First-principles data

PBEsol on HSE06 geometries gives a Zr–Zr defect pair (ZrAl–ZrAl) in alpha-aluminum oxide (charge -1, spin 1/2, about Ci symmetry, nucleus: Al with 6 O at 1.83 to 2.11 Å, 2.77 Å from the atom with the most spin, mean of 2 alike) a quadrupole coupling constant CQ(²⁷Al) of -7.72 MHz and a Voronoi spin population of the atom of 0.002 electrons.
optB86b-vdW on r2SCAN geometries gives Rh diffusion via vacancies in zirconium disilicide (Cmcm) (on Si's site, paired with a vacancy of Si, axes c < a < b) (remark: not checked against measurements) a solute–vacancy binding enthalpy at 0 K (positive when the pair is bound) of -0.24 eV.
RPBE//rev-vdW-DF2 predicts that the reaction AlH3(N(CH3)3)* → AlH2(N(CH3)3)* + H* on Al-terminated Al3Ta(110) precovered with 7.2 Br per nm² (1.4 nm² cell) (remark: the layer has a lower arrangement that the search missed; the surface itself rearranges; may include a further rebuilding of the surface) has a transition-state energy relative to the gas-phase reactant of 1.22 eV.
DD-r2SCAN predicts that interstitial W (W_i) in monoclinic hafnia (net spin 0 μB at charge +4 and 1 μB at charge +3) (remark: the spin is unsure; a lower electronic state was found; an unsure charge correction; such values missed their lab check) has a photon energy of vertical emission on electron capture at charge +4, if radiative of 2.82 eV and an E_opt (vertical), electron photoionization to the conduction band from charge +3 of 4.86 eV.
r2SCAN predicts that a N–N defect pair (NSe–NSe) in 2H-tungsten diselenide (P63/mmc) (2H polytype, at the measured lattice, charge 0, Cs symmetry, local vibrational mode: the 4th highest of 8, shared by the defect's N and N) has a Δω_harm (¹⁴N → ¹⁵N at both defect N sites) of -18.1 cm-1.
LAK on r2SCAN geometries predicts that an O atom (bonded to 2 In and 2 Zn; 3.26 Å from the defect) at interstitial H (charge -1; as a hydroxyl; nearest metals Zn at 2.5 Å, Zn at 2.7 Å, In at 2.8 Å, Zn at 2.8 Å and In at 3.1 Å) in indium zinc oxide (amorphous, 1 In per 2 Zn) (remark: such values missed their lab check; a learned potential made the glass; it may ionize in a larger cell; metals trap two of the electrons, and in HSE06 such forms are almost never as stable as charge +1; includes a lasting rearrangement of the glass) has a NQCC C_Q for ¹⁷O of -1.84 MHz.
ωB97M-V/C-PCM//B3LYP-D4 gives the reaction of HfF3-NHHf(OH)3 (a model cluster for the oxidized hafnium nitride surface) with H2O2 in water that breaks the Hf–N bond without O–O cleavage (3 further explicit waters, etchant at 1 mol/L, a path on which the metal first binds the new group) (remark: this method missed its lab check; includes the metal's uptake of water; the metal may hold too few waters; forms with a further bridge, which can be much lower, were left out) a free energy of the product complex with respect to the isolated reactants at 25 °C of -306.6 kJ/mol.
r2SCAN gives an O atom (bonded to 3 In; to 4 In without the defect; 2.68 Å from the defect) at an O vacancy (charge 0; the missing O was bonded to 4 In; nearest metals In at 1.7 Å, In at 2.2 Å, In at 2.4 Å, In at 2.8 Å and In at 3.3 Å) in indium gallium oxide (amorphous, 3 In per 1 Ga) (remark: such values missed their lab check; a learned potential made the glass; it may ionize in a larger cell) a NQCC C_Q for ¹⁷O of 3.01 MHz and a quadrupolar asymmetry parameter ηQ of 0.64.
transition-state theory on RPBE//r2SCAN+rVV10 predicts that the reaction Si-H* + InCl3 → Si-InCl2* + HCl (ligand exchange on a hydrogen-ended surface) on Si(100)-(2×1), with one H on each dimer atom (1.18 nm² cell) (remark: not checked against measurements; a higher saddle may lie on the way; other bonds change too) has a log10 of the barrier-crossing rate in s⁻¹ per vacant site from the gas phase at 100 °C and 1 Torr of -16.5, a log10 of the barrier-crossing rate in s⁻¹ per vacant site from the gas phase at 200 °C and 1 Torr of -12.7, a log10 of the barrier-crossing rate in s⁻¹ per vacant site from the gas phase at 300 °C and 1 Torr of -10.2 and a log10 of the barrier-crossing rate in s⁻¹ per vacant site from the gas phase at 400 °C and 1 Torr of -8.3.
DD-PBE0 on r2SCAN geometries predicts that gold interstitial in amorphous InGaZnO4 (mean over cells' lowest sites) (remark: not checked against measurements; a learned potential made the glass) has a (3+/+) transition level above the valence band of 1.42 eV.
harmonic transition-state theory on r2SCAN+rVV10//rev-vdW-DF2 predicts that the elementary reaction AlH2(Cp)* → AlH2* + (Cp)* at the Al/Co-terminated (110) face of CoAl (remark: the same calculation in rev-vdW-DF2 missed its lab check on barriers; an adsorbate's ring lies on the surface, and has nearly left its metal; the energy of spin polarization is rev-vdW-DF2's; the program warned about an electronic state; the slab's lower magnetic state isn't used) has a log10 k_fwd (s⁻¹) at 200 °C of 5.5, a log10 k_fwd (s⁻¹) at 300 °C of 6.9 and a log10 k_fwd (s⁻¹) at 400 °C of 7.9.
r2SCAN+rVV10 on r2SCAN geometries predicts that Sn_i in a-SiOCN:H (11% H) (charge +2, Fermi level at mid-gap, mean over cells' lowest sites) (remark: not checked against measurements; the glass is a bond-switching model) has a solution energy with bulk tin as the reference state of 3.10 eV and a solution energy relative to a free Sn atom of -0.29 eV.
RPBE//rev-vdW-DF2 gives the reaction (EtCp)* → CH3CH2CCHCHCHCH* on Co/Si-terminated CoSi2(110) an Ea from the adsorbed reactant of 0.97 eV.
r2SCAN+rVV10 gives the band of the C-O stretch of O bonded to C and two Mo (the 3rd highest in wavenumber of 3 such; one mode per cell) at the reacting site after the step Ru(dmbd)(CO)3 → Ru(dmbd)(CO)2* + CO* (dmbd = 2,3-dimethylbutadiene) on bare Mo(110) surface (1.1 nm² cell) (remark: not checked against measurements; the product may have lower forms) an IR intensity per cell with the field normal to the surface of 3.6 km/mol.
r2SCAN ΔSCF on r2SCAN+rVV10 geometries gives an O atom (in C4H10AlO; bonded to C and Al, and to Al of the surface) of reacted AlMe2(OiPr) (split into C4H10AlO (on Al and N) and CH3 (on Al)) on bare AlN(10-10) (coverage 0.59 per nm²) (remark: its lab check passed, but had no case like this; other products may be lower) an O 1s BE (vs. E_vac of the adsorbate-free surface, one-point calibration to experiment) of 537.22 eV.
r2SCAN+rVV10 predicts that a Si dangling bond (backed by three Si, a centre of the Pb family) near the interface of SiO2 on Si0.75Ge0.25(110) with the in-plane lattice parameter of the Si0.75Ge0.25 fixed to that of Si (0.7 Å into the Si0.75Ge0.25 from interface 2, total charge 0, reaction: Si• + H2O → Si-OH + H) (remark: one path at one site in one model; the bonds that change differ from those named; the released atom ends up bonded, not free; the products have a lower arrangement; not checked against measurements) has a formation energy of the final state from the neutral dangling bond and gas-phase H2O of 0.21 eV.